Calculated properties

Calculations on a Zn atom (bonded to 4 O; 2.46 Å from the defect) at interstitial H (charge -1; as H on metal; nearest metals Ga at 1.5 Å, In at 2.3 Å, Zn at 2.5 Å, Zn at 2.5 Å and Zn at 3.1 Å) in a-In–Ga–Zn–O with cation ratio In:Ga:Zn = 1:1:4 with r²SCAN (remark: such values missed their lab check; a learned potential made the glass; usually not the lowest form at this charge; includes a lasting rearrangement of the glass) yield a ⁶⁷Zn NMR quadrupolar coupling parameter C_Q of 27.6 MHz and an electric-field-gradient (EFG) asymmetry η of 0.46. With harmonic transition-state theory on optB88-vdW//rev-vdW-DF2, we obtain for the reaction CH3CH2CH2* → CH3CH2CH* + H* on Rh(111) (remark: the same calculation in rev-vdW-DF2 missed its lab check on barriers) a decadic logarithm of the forward rate coefficient in s⁻¹ at 200 °C of 10.9, a decadic logarithm of the forward rate coefficient in s⁻¹ at 300 °C of 11.3, a decadic logarithm of the forward rate coefficient in s⁻¹ at 400 °C of 11.5 and a log10 of the reverse rate constant in s⁻¹ at 300 °C, per site at unit coverages of 7.6. With r²SCAN+rVV10, we obtain for the reaction [C5H7O2]* + Mo(NtBu)2(NMe2)2 → NMe2* + [C5H7O2]Mo(NtBu)2(NMe2) (Mo(NtBu)2(NMe2)2 = bis(tert-butylimido)bis(dimethylamido)molybdenum) at a full inhibitor layer of acetylacetone (enol) (bound by Hacac + NH2* → C5H7O2* + NH3; 3.4 per nm²), less one molecule per cell, on amorphous Si3N4 with 4.3 NH2 and 4.3 NH per nm² (1.16 nm² cell) (remark: not checked against measurements; from a constrained structure, not a true saddle; its edge-sharing tetrahedra may be unusually reactive; one patch of a glass that a learned potential made; the slab has a lower form) a transition-state energy relative to the separated reactants of 3.56 eV. Calculations on the gas-phase reaction SiEt → Si + Et with ωB97M(2)//PBE0-D3(BJ) yield a BDE at 298 K of 274.7 kJ mol⁻¹. With HSE06, we obtain for the (As_Si + V_Si) complex in low quartz (SiO₂) (charge 0, spin 1/2, about C1 symmetry, nucleus: O with 2 Si at 1.67 Å, part of the defect, 2.88 Å from the atom with the most spin) a ¹⁷O Fermi contact term of 0.59 MHz, a ¹⁷O dipolar hyperfine coupling T (A∥ = a_iso + 2T) of -0.33 MHz, an oxygen-17 quadrupole coupling constant (QCC) of -7.93 MHz, an EFG asymmetry (Vxx − Vyy)/Vzz of 0.03 and a N↑ − N↓ in the atom's Voronoi cell of -0.001 electrons. Calculations on the aqueous cleavage of the Si-O bond of Si(CH=CH2)(OH)2-OSiH3 (a cluster model of a low-k film or a silane's monolayer) by water (associative reaction in pure water with 3 more waters included explicitly) with PBE0-D3(BJ)/SMD//B3LYP-D4 (remark: this method missed its lab check; in ωB97M-V/SMD it lies below a neighboring minimum, so is no barrier from that side) yield a free energy of activation from the separated reactants to the first transition state at 25 °C (Si–O bond formation with 2 hydrogen transfers) of 87.5 kJ mol⁻¹ and a ΔG_TS2 (Si-O breaking + H transfer, T = 25 °C, relative to the free reactants) of 87.6 kJ mol⁻¹. Calculations on a full inhibitor layer of diethyl disulfide (bound by Et2S2 → 2 C2H5S*) on clean TiN(100) (grafting density 2.8 molecules/nm², 1.78 nm² simulation cell) with r²SCAN+rVV10 (remark: its electronic state is in doubt) yield a mean sulfur-titanium bond length to the surface of 2.55 Å, an average Bader charge on each molecule's largest adsorbed fragment of -0.50 e and an inhibitor-induced change in the dipole moment of the cell, relative to the uninhibited surface, positive if its positive end points away from the surface of -0.81 e Å. Calculations on a single Co adatom on 1 ML pseudomorphic W/Ru(0001) with transition-state theory on RPBE with r²SCAN+rVV10's prefactor (remark: not checked against measurements; functionals disagree on its spin; the added element's arrangement is assumed) yield a site-to-site jump frequency per path along the easiest direction at 25 °C of 1.4e+09 s⁻¹, a site-to-site jump frequency per path along the easiest direction at 100 °C of 6.6e+09 s⁻¹, a site-to-site jump frequency per path along the easiest direction at 250 °C of 3.7e+10 s⁻¹ and a site-to-site jump frequency per path along the easiest direction at 400 °C of 9.8e+10 s⁻¹. With HSE06, we obtain for Ru-for-W substitution in a freestanding 2H-phase WS₂ monolayer (remark: such sites, shapes and spins missed their lab check) a net spin magnetic moment (q = 0) of 0.0 Bohr magnetons, a d(Ru–S) to the nearest neighbour at q = 0 of 2.31 Å, a Ru Bader charge, charge state 0 of 0.54 e, a net spin magnetic moment (q = -1) of 1 Bohr magnetons, a d(Ru–S) to the nearest neighbour at q = -1 of 2.33 Å and a Ru Bader charge, charge state -1 of 0.59 e. Calculations on an isolated pair of neutral Mn and Kr atoms (lowest electronic state found, relative to the separate atoms) with scalar-relativistic r²SCAN (remark: not checked against measurements) yield a pair potential V(r) at r = 0.6 Å of 844.2 eV, a pair potential V(r) at r = 0.7 Å of 503.4 eV, a pair potential V(r) at r = 0.8 Å of 305.5 eV, a pair potential V(r) at r = 0.9 Å of 187.4 eV, a pair potential V(r) at r = 1 Å of 118.9 eV and a pair potential V(r) at r = 1.1 Å of 77.28 eV. Calculations on an O atom (bonded to H and C; accepting an H bond from O, donating an H bond to O) of intact adsorbed HCOOH on amorphous InGaZnO₄ with a surface OH density of 6.9 nm⁻² (surface coverage 0.86 nm⁻²) with r²SCAN ΔSCF on r²SCAN+rVV10 geometries (remark: not checked against measurements; one small patch, and a learned potential made the glass; the surface is metastable, as it has a lower form) yield an O 1s core-electron binding energy shift (ΔCEBE) relative to the O with bonded neighbours H and C in HCOOH vapour of -2.51 eV, an initial-state part of the O 1s shift (relative to O bonded to H and C in gaseous HCOOH) of -0.49 eV and a final-state (screening) part of the O 1s shift (relative to O bonded to H and C in gaseous HCOOH) of -2.02 eV. Calculations on the aqueous cleavage of the Si-N bond of Si(OH)3-N(SiH3)2 (a cluster model of silicon nitride) by HCl (3 further explicit waters, etchant at 1 mol/L, its parts already together, direct path with no adduct) with r²SCAN-D4/SMD//B3LYP-D4 (remark: this method missed its lab check) yield a free energy of the pre-reaction complex with respect to the isolated reactants at 25 °C of 12.6 kJ mol⁻¹, a ΔGTS vs. isolated reactants (Si–Cl formation + Si–N scission, T = 25 °C) of 64.2 kJ mol⁻¹ and a G_rel of the product complex (25 °C, reference: infinitely separated reactants) of 20.4 kJ mol⁻¹. With rev-vdW-DF2//r²SCAN+rVV10, we obtain for the reaction Hf* + 4 F* + 2 H2(g) → Hf vacancy + HfH2F2(g) + 2 HF(g) at a top Hf atom (originally bonded to 6 F) on non-crystalline HfF₄ (surface unit cell of 1.39 nm²) (remark: r2SCAN+rVV10 missed its lab check on which materials etch; one site of one small amorphous model) an energy of the overall reaction per atom removed of 6.60 eV. Calculations on gaseous P(OH)3 (name: trihydroxyphosphine) with binary-encounter-Bethe (BEB) theory on Hartree-Fock orbitals with an ωB97M-V threshold (remark: not checked against measurements) yield a kiz (Maxwellian, Te = 2 eV) of 1.4e-16 m³/s, a kiz (Maxwellian, Te = 3 eV) of 1.1e-15 m³/s, a kiz (Maxwellian, Te = 5 eV) of 7.7e-15 m³/s and a kiz (Maxwellian, Te = 10 eV) of 4.5e-14 m³/s. Calculations on one Ti atom on free-standing monolayer InSe with one Se vacancy in the upper face (where it lands from above, in a periodic sheet of 63 atoms) with HSE06+rVV10 on r²SCAN+rVV10 geometries yield an E_HOMO − E_vac (atom side) of -5.21 eV and a lowest unoccupied level relative to vacuum on the atom side of -3.92 eV. Calculations on Mn substituting for Si at the Σ11 (113)[1-10] symmetric tilt grain boundary in fluorite CoSi₂ (solute coverage 2.13 atoms/nm²) with GGA-PBEsol yield a Mn solute magnetic moment of 3.21 Bohr magnetons.